Calculated properties

Task: estimate the ωB97M-V//ωB97X-D3(BJ) result for gaseous GeF3 (name: trifluorogermyl radical).
Answer: energy of the optimised cation relative to the vertically ionised molecule -1.40 eV and energy of the relaxed anion relative to the anion at the neutral geometry -0.79 eV

Q: What does ωB97M-V//ωB97X-D3(BJ) give for gaseous SbFBr2 (name: dibromofluoroantimony)?
A: The energy of the optimised cation relative to the vertically ionised molecule is -0.37 eV and the energy of the relaxed anion relative to the anion at the neutral geometry is -1.45 eV.

Task: estimate the ωB97M-V//ωB97X-D3(BJ) result for gaseous GaI (name: gallium monoiodide) (remark: the ion may have a lower form).
Answer: energy of the optimised cation relative to the vertically ionised molecule 0.02 eV

Task: estimate the ωB97M-V//ωB97X-D3(BJ) result for gaseous BOF2 (name: difluorooxoboron).
Answer: energy of the optimised cation relative to the vertically ionised molecule -0.76 eV and energy of the relaxed anion relative to the anion at the neutral geometry -0.57 eV

Task: estimate the ωB97M-V//ωB97X-D3(BJ) result for gaseous SiF2Br2 (name: dibromodifluorosilane).
Answer: energy of the optimised cation relative to the vertically ionised molecule -0.49 eV

Q: What does ωB97M-V//ωB97X-D3(BJ) give for gaseous IrCl2(OH) (name: dichloro(hydroxo)iridium) (remark: a ground state's spin is unsure)?
A: The energy of the optimised cation relative to the vertically ionised molecule is -0.20 eV and the energy of the relaxed anion relative to the anion at the neutral geometry is -0.93 eV.

Task: estimate the ωB97M-V//ωB97X-D3(BJ) result for gaseous SbEtCl2 (name: dichloro(ethyl)antimony).
Answer: energy of the optimised cation relative to the vertically ionised molecule -0.37 eV

Q: What does ωB97M-V//ωB97X-D3(BJ) give for gaseous NiBr(NH2) (name: amidobromonickel) (remark: a ground state's spin is unsure; spin-contaminated; lacks the spin-orbit correction)?
A: The energy of the optimised cation relative to the vertically ionised molecule is -0.22 eV.

Q: What does ωB97M-V//ωB97X-D3(BJ) give for gaseous Al(SiH3)2 (name: bis(silyl)aluminium)?
A: The energy of the optimised cation relative to the vertically ionised molecule is -0.87 eV and the energy of the relaxed anion relative to the anion at the neutral geometry is -0.58 eV.

Task: estimate the ωB97M-V//ωB97X-D3(BJ) result for gaseous RhI(CO)2 (name: dicarbonyliodorhodium).
Answer: energy of the optimised cation relative to the vertically ionised molecule -0.12 eV and energy of the relaxed anion relative to the anion at the neutral geometry -0.45 eV

Task: estimate the ωB97M-V//ωB97X-D3(BJ) result for gaseous WH3 (name: tungsten trihydride) (remark: a ground state's spin is unsure).
Answer: energy of the rearranged cation relative to the cation at the neutral geometry -0.22 eV

Task: estimate the ωB97M-V//ωB97X-D3(BJ) result for gaseous CaBr2 (name: calcium dibromide).
Answer: energy of the optimised cation relative to the vertically ionised molecule -1.11 eV and energy of the relaxed anion relative to the anion at the neutral geometry -0.19 eV

Task: estimate the ωB97M-V//ωB97X-D3(BJ) result for gaseous AlH(OMe)2 (name: hydridodimethoxoaluminium).
Answer: energy of the optimised cation relative to the vertically ionised molecule -0.53 eV

Task: estimate the ωB97M-V//ωB97X-D3(BJ) result for gaseous RuHCl3 (name: trichlorohydridoruthenium) (remark: a ground state's spin is unsure).
Answer: energy of the rearranged cation relative to the cation at the neutral geometry -0.37 eV and energy of the relaxed anion relative to the anion at the neutral geometry -0.71 eV

Task: estimate the ωB97M-V//ωB97X-D3(BJ) result for gaseous CF3CH2 (name: 2,2,2-trifluoroethyl radical).
Answer: energy of the rearranged cation relative to the cation at the neutral geometry -1.87 eV and energy of the relaxed anion relative to the anion at the neutral geometry -0.44 eV

Task: estimate the ωB97M-V//ωB97X-D3(BJ) result for gaseous POCl (name: chlorooxophosphorus).
Answer: energy of the optimised cation relative to the vertically ionised molecule -0.19 eV and energy of the relaxed anion relative to the anion at the neutral geometry -0.31 eV

Q: What does ωB97M-V//ωB97X-D3(BJ) give for gaseous Si2Cl6 (name: hexachlorodisilane (HCDS))?
A: The energy of the optimised cation relative to the vertically ionised molecule is -0.79 eV.

Q: What does ωB97M-V//ωB97X-D3(BJ) give for gaseous Ni(PF3)2 (name: bis(trifluorophosphine)nickel)?
A: The energy of the optimised cation relative to the vertically ionised molecule is -0.94 eV and the energy of the relaxed anion relative to the anion at the neutral geometry is -0.27 eV.

Q: What does ωB97M-V//ωB97X-D3(BJ) give for gaseous Rh(EtCp)2 (name: bis(ethylcyclopentadienyl)rhodium)?
A: The energy of the optimised cation relative to the vertically ionised molecule is -0.36 eV.

Task: estimate the ωB97M-V//ωB97X-D3(BJ) result for gaseous Hf(NH2)2(NMe2) (name: diamido(dimethylamido)hafnium).
Answer: energy of the optimised cation relative to the vertically ionised molecule -0.20 eV and energy of the relaxed anion relative to the anion at the neutral geometry -0.09 eV

Task: estimate the ωB97M-V//ωB97X-D3(BJ) result for gaseous TaCl2(OH) (name: dichloro(hydroxo)tantalum) (remark: a ground state's spin is unsure; spin-contaminated).
Answer: energy of the optimised cation relative to the vertically ionised molecule -0.13 eV and energy of the relaxed anion relative to the anion at the neutral geometry -0.29 eV

Q: What does ωB97M-V//ωB97X-D3(BJ) give for gaseous GaCl2(OiPr) (name: dichloro(isopropoxo)gallium) (remark: the ion is at best metastable)?
A: The energy of the optimised cation relative to the vertically ionised molecule is -0.73 eV.

Q: What does ωB97M-V//ωB97X-D3(BJ) give for gaseous SiMeI2 (name: diiodo(methyl)silicon)?
A: The energy of the optimised cation relative to the vertically ionised molecule is -0.95 eV and the energy of the relaxed anion relative to the anion at the neutral geometry is -0.92 eV.

Task: estimate the ωB97M-V//ωB97X-D3(BJ) result for gaseous SiMe3(NEt2) (name: (diethylamino)trimethylsilane).
Answer: energy of the optimised cation relative to the vertically ionised molecule -0.41 eV